Simulation summary

Task: estimate the PET-OMat-S (machine-learned potential) result for In2GaAl3As6 (100) in #12 (6.8 Å film).
Answer: surface energy σ 0.44 J m-2

Task: estimate the DFT (PBE) result for B31 nickel monosilicide (100) (13.0 Å film).
Answer: surface energy σ 2.11 J m-2

Task: estimate the DFT (PBE) result for the (100) surface of Ga2AlAsSb2 in Imm2 (4.3 Å film).
Answer: surface energy σ 0.42 J m-2

Task: estimate the DFT (PBE) result for a (100)-oriented surface of tantalum arsenide (TaAs) in #109 (5.1 Å film) (remark: doubtful: it includes the strain energy of another functional's geometry).
Answer: surface energy σ 2.26 J m-2

Task: estimate the DFT (r2SCAN) result for RhCo (10-10) in #166 (4.6 Å film) (remark: doubtful: it includes the strain energy of another functional's geometry).
Answer: surface energy σ 2.30 J m-2

Task: estimate the rSCAN result for ZrPtSi (110) in #216 (4.3 Å film) (remark: doubtful: it includes the strain energy of another functional's geometry).
Answer: surface energy σ 2.02 J m-2

Task: estimate the MACE-MPA-0 (machine-learned potential) result for the (110) surface of VCoSi in F-43m (3.8 Å film).
Answer: surface energy σ 2.00 J m-2

As measured, Cu (Fm-3m) has a mean surface energy of 1.73 J/m² (at high temperature, in vacuum or inert gas, zero creep).
Task: estimate the PBE+D3(BJ) result for hcp copper (0001) in #194 (14.9 Å film).
Answer: surface energy σ 2.15 J m-2

Task: estimate the DFT (r2SCAN) result for Pb5S4Se (110) in #139 (8.8 Å film) (remark: doubtful: it includes the strain energy of another functional's geometry).
Answer: surface energy σ 0.24 J m-2

Task: estimate the MACE-MPA-0 (machine-learned potential) result for Au3CuSn4 (100) in #12 (5.5 Å film).
Answer: surface energy σ 0.69 J m-2

Q: What does DFT (PBE) give for ε-tantalum mononitride (10-10) in #189 (12.0 Å film) (remark: doubtful: it includes the strain energy of another functional's geometry)?
A: The surface energy σ is 2.72 J m-2.

Q: What does DFT (PBE) give for AgCuAl (100) in #107 (11.0 Å film)?
A: The surface energy σ is 1.25 J m-2.

Task: estimate the DFT (PBE) result for HfWO4 (101) in #123 (11.5 Å film) (remark: doubtful: it includes the strain energy of another functional's geometry).
Answer: surface energy σ 0.96 J m-2

Q: What does DFT (PBEsol) give for the (11-20) surface of RuIr in P-6m2 (6.8 Å film)?
A: The surface energy σ is 3.68 J m-2.

Q: What does MACE-MPA-0 (machine-learned potential) give for the (010) surface of WGeSi in Cmcm (12.1 Å film)?
A: The surface energy σ is 1.67 J m-2.

Task: estimate the DFT (LDA) result for the (110) surface of PtNiCuAl3 in P4mm (8.4 Å film) (remark: doubtful: it includes the strain energy of another functional's geometry).
Answer: surface energy σ 1.40 J m-2